DFT results

Formula	Space group	Case	Method	Remark	Result
MoFe$_4$Pt	F-43m	neutral iron-on-platinum antisite (FePt), 24-atom cell	PBEsol+DMFT	-	max. long-lived d moment (PM state) 2.464 Bohr magnetons; max. instantaneous d moment 2.747 Bohr magnetons
Sn$_2$TiTe$_5$Se	Cm	-	PBEsol+DMFT	-	max. long-lived d moment (PM state) 0.187 Bohr magnetons; max. instantaneous d moment 1.559 Bohr magnetons; QP mass enhancement 1.053
InS	Pnnm	titanium incorporated on the indium sublattice (TiIn), 25% Ti	PBEsol+DMFT	-	max. long-lived d moment (PM state) 0.723 Bohr magnetons; max. instantaneous d moment 1.608 Bohr magnetons
Mn$_6$FeGaN$_2$	Fm-3m	neutral gallium-site vacancy (VGa), 40-atom cell	PBEsol+DMFT	-	max. long-lived d moment (PM state) 3.274 Bohr magnetons; max. instantaneous d moment 3.502 Bohr magnetons
Zr5VRu4	P4/mmm	(110) surface, 4.6 Å film	PBEsol+DMFT	not the ground state	max. long-lived d moment (PM state) 0.580 Bohr magnetons; max. instantaneous d moment 2.073 Bohr magnetons; QP mass enhancement 1.145
TaNbW$_2$Co$_{12}$	Fmm2	-	PBEsol+DMFT	-	max. long-lived d moment (PM state) 0.366 Bohr magnetons; max. instantaneous d moment 1.734 Bohr magnetons; QP mass enhancement 1.551
Sc$_2$Mn$_2$Fe$_3$CoC$_2$	Fmmm	-	PBEsol+DMFT	-	max. long-lived d moment (PM state) 1.325 Bohr magnetons; max. instantaneous d moment 2.238 Bohr magnetons; QP mass enhancement 2.484
WMoIrAg	Pmma	-	PBEsol+DMFT	-	max. long-lived d moment (PM state) 0.101 Bohr magnetons; max. instantaneous d moment 1.779 Bohr magnetons; QP mass enhancement 1.061
Pt5Ni4	C2/m	-	PBEsol+DMFT	-	max. long-lived d moment (PM state) 0.364 Bohr magnetons; max. instantaneous d moment 1.063 Bohr magnetons; QP mass enhancement 1.625
Y$_6$FeIn$_2$	P-62m	gallium incorporated on the indium sublattice (GaIn), 1 in 6	PBEsol+DMFT	-	max. long-lived d moment (PM state) 0.535 Bohr magnetons; max. instantaneous d moment 1.953 Bohr magnetons
MnNi$_2$ (001)	I4$_1$/amd	10.8 Å film	PBEsol+DMFT	-	max. long-lived d moment (PM state) 3.840 Bohr magnetons; max. instantaneous d moment 3.937 Bohr magnetons
Heusler MnFe$_2$Si	-	chromium incorporated on the manganese sublattice (CrMn), 1 in 8	PBEsol+DMFT	-	max. long-lived d moment (PM state) 2.703 Bohr magnetons; max. instantaneous d moment 3.042 Bohr magnetons